{"formula": "CuAu4Sn intermetallic", "sg": "R3", "xc": "r2SCAN", "bulk elastic modulus [GPa]": 131}
{"formula": "Sc2TcAg", "sg": "P4/mmm", "xc": "r2SCAN", "bulk elastic modulus [GPa]": 101}
{"formula": "Cs2K4Pd3C6 (cesium potassium palladium carbide)", "sg": "C2221", "xc": "r2SCAN", "bulk elastic modulus [GPa]": 36}
{"formula": "GeAs2Te4", "sg": "R-3m", "xc": "r2SCAN+D4", "bulk elastic modulus [GPa]": 37}
{"formula": "Ca2Pb intermetallic", "sg": "Pnma", "xc": "r2SCAN+rVV10", "bulk elastic modulus [GPa]": 31}
{"formula": "ScHfOs2 intermetallic", "sg": "Fm-3m", "xc": "r2SCAN", "bulk elastic modulus [GPa]": 210}
{"formula": "AgFeGe2O6", "sg": "C2/c", "xc": "r2SCAN+U", "bulk elastic modulus [GPa]": 113}
{"formula": "PtIrTe2 (platinum iridium telluride)", "sg": "R3m", "xc": "r2SCAN+D4", "bulk elastic modulus [GPa]": 65}